Calculated properties

## TiFe15P64 [C2]
r²SCAN results
volume: 14 Å³/atom

## Mo2Tl3LiO8(10-10) surface [P6_3mc, No. 186]
r²SCAN results
surface energy: 0.2 J/m2